First-principles data

Task: estimate the HSE06 hybrid DFT result for Ba2P (I4/mmm).
Answer: C33 78.94 GPa, C44 11.61 GPa, Hill-averaged Poisson ratio 0.247, vL (polycrystal) 3.225 km/s, polycrystalline shear wave velocity 1.870 km/s and Debye temperature (elastic) 187.1 K

Q: What does GGA-PBEsol give for iridium nickel silicide (IrNiSi) (No. 131)?
A: The C33 is 399.1 GPa, the C44 is 64.84 GPa, the Drude plasma energy ħω_p averaged over directions is 6.063 eV, the basal-plane Drude plasma energy ħω_p is 6.375 eV, the c-axis Drude plasma frequency is 5.385 eV and the orientationally averaged ρλ figure of merit is 10.39 10⁻¹⁶ Ω m².

Q: What does GGA-PBEsol give for intermetallic Ti₄ZrRh (No. 123)?
A: The C33 is 152.1 GPa, the C44 is 63.32 GPa, the Drude plasma energy ħω_p averaged over directions is 4.088 eV, the basal-plane Drude plasma energy ħω_p is 4.629 eV, the c-axis Drude plasma frequency is 2.700 eV and the orientationally averaged ρλ figure of merit is 10.29 10⁻¹⁶ Ω m².

Task: estimate the GGA-PBEsol result for Hf₄ZnC₂P (No. 187).
Answer: C33 235.9 GPa, C44 68.04 GPa, Hill-averaged Poisson ratio 0.272, vL (polycrystal) 4.788 km/s, polycrystalline shear wave velocity 2.680 km/s and Debye temperature (elastic) 357.0 K

Task: estimate the HSE06 hybrid DFT result for intermetallic RuPt₂CuAl₂ (No. 115).
Answer: C33 196.0 GPa, C44 44.31 GPa, Hill-averaged Poisson ratio 0.409, vL (polycrystal) 4.471 km/s, polycrystalline shear wave velocity 1.755 km/s and Debye temperature (elastic) 232.3 K

Q: What does GGA-PBEsol give for Ag2CdO4 (I41/a)?
A: The C33 is 203.9 GPa, the C44 is 43.66 GPa, the Hill-averaged Poisson ratio is 0.338, the vL (polycrystal) is 4.832 km/s, the polycrystalline shear wave velocity is 2.390 km/s and the Debye temperature (elastic) is 346.6 K.

Task: estimate the GGA-PBEsol result for barium gold zinc germanide (BaAuZnGe₂) (No. 107).
Answer: C33 103.4 GPa, C44 38.35 GPa, Drude plasma energy ħω_p averaged over directions 4.240 eV, basal-plane Drude plasma energy ħω_p 4.229 eV, c-axis Drude plasma frequency 4.261 eV and orientationally averaged ρλ figure of merit 21.39 10⁻¹⁶ Ω m²

Task: estimate the GGA-PBEsol result for BaB₂GeO₆ (No. 148).
Answer: C33 119.0 GPa, C44 34.22 GPa, Hill-averaged Poisson ratio 0.318, vL (polycrystal) 6.304 km/s, polycrystalline shear wave velocity 3.255 km/s and Debye temperature (elastic) 478.2 K